Computed values

compound & symmetry & case & theory & remark & result \\
\hline
rhombohedral CoPt$_3$O$_8$ & R$\bar{3}$m & - & r²SCAN+rVV10 & without LO-TO splitting & highest phonon wavenumber at q = 0 (without LO–TO splitting) 620 cm-1 \\
monoclinic Co(VO)$_2$(PO$_4$)$_2$ & P2$_1$/c & - & r²SCAN+U & - & P rms displacement from equilibrium along a, ⟨u_a²⟩^(1/2), at 298 K 0.058 angstrom; P rms displacement from equilibrium along b, ⟨u_b²⟩^(1/2), at 298 K 0.060 angstrom; root-mean-square displacement of phosphorus along the c axis at 298 K 0.068 angstrom; O rms displacement from equilibrium along a, ⟨u_a²⟩^(1/2), at 298 K 0.089 angstrom; O rms displacement from equilibrium along b, ⟨u_b²⟩^(1/2), at 298 K 0.083 angstrom; root-mean-square displacement of oxygen along the c axis at 298 K 0.090 angstrom \\
MnAl12 & Im-3 & at 600 K & r2SCAN & - & 50% thermal conductivity accumulation frequency 108 cm-1; 90% thermal conductivity accumulation frequency 264 cm-1 \\
monoclinic AlVW$_2$O$_8$ & P2/c & at 300 kelvin & r²SCAN+U & - & a-axis κ$_{ph}$ within one 100 nm crystallite 7.3 W m-1 K-1; phonon thermal conductivity in the b direction inside one 100 nm grain 5.9 W m-1 K-1; lattice thermal conductivity along the c axis within a single 100 nm grain 6.2 W m-1 K-1 \\
defect spinel Zn$_2$Ti$_3$O$_8$ & - & at 300 kelvin & r2SCAN & - & 50% thermal conductivity accumulation frequency 44 cm-1; 90% thermal conductivity accumulation frequency 83 cm-1 \\
B11 TiAg & P4/nmm & - & r2SCAN & - & EPC constant λ 0.17; relative contribution of the three lowest phonon branches to λ 29 %; superconducting T$_c$ 0.00 K; T$_c$ (anisotropic) 0.00 K; electronic heat capacity coefficient renormalised by electron-phonon coupling 1.8 mJ/(K² mol of formula units); spin-summed Fermi-level DOS 0.33 per eV per atom \\
monoclinic Cu$_2$(AsO$_4$)Cl & P2$_1$/m & - & r2SCAN & - & O rms displacement from equilibrium along a, ⟨u_a²⟩^(1/2), at 298 K 0.112 angstrom; O rms displacement from equilibrium along b, ⟨u_b²⟩^(1/2), at 298 K 0.116 angstrom; root-mean-square displacement of oxygen along the c axis at 298 K 0.095 angstrom; Cl rms displacement from equilibrium along a, ⟨u_a²⟩^(1/2), at 298 K 0.093 angstrom; Cl rms displacement from equilibrium along b, ⟨u_b²⟩^(1/2), at 298 K 0.120 angstrom; root-mean-square displacement of chlorine along the c axis at 298 K 0.106 angstrom \\
orthorhombic CsFe$_2$Se$_3$ & Cmcm & - & r²SCAN+rVV10 and HSE06 & - & electronic contribution to the dielectric constant 6.01; lattice contribution to the static dielectric constant 2.35; index of refraction (n) 2.45; linear birefringence 0.601; below-bandgap Fresnel reflectance 0.177; electronic polarizability 24.6 Å³ per formula unit \\
tetragonal Nd$_4$Si$_2$O$_7$Se$_3$ & I4$_1$/amd & at 300 kelvin & r2SCAN & - & frequency at 50% cumulative lattice thermal conductivity for 100 nm grains 52 cm-1; frequency at 90% cumulative lattice thermal conductivity for 100 nm grains 174 cm-1 \\
orthorhombic ordered Cd$_{0.5}$Zn$_{0.5}$S & Pmn2$_1$ & - & r2SCAN & - & powder SHG coefficient 6.40 pm/V; maximum second-order NLO coefficient d for co-polarized fundamental and SH waves 12.8 pm/V; Miller's rule coefficient Δ 0.073 pm/V \\
monoclinic LaSnF$_7$ & P2$_1$ & - & r2SCAN & signs depend on the cell's orientation & electronic part of the linear electro-optic coefficient r$_{32}$ -0.07 pm/V; electronic part of the linear electro-optic coefficient r$_{12}$ -0.07 pm/V; electronic part of the linear electro-optic coefficient r$_{43}$ -0.07 pm/V; electronic part of the linear electro-optic coefficient r$_{52}$ -0.07 pm/V; electronic part of the linear electro-optic coefficient r$_{61}$ -0.07 pm/V; electronic part of the linear electro-optic coefficient r$_{22}$ 0.29 pm/V \\
TmCuS2 & Pnma & at 300 K & r2SCAN & - & median heat-carrier MFP 39 nm; median speed of heat-carrying phonons 2.1 km/s; median lifetime of heat-carrying phonons 14 ps \\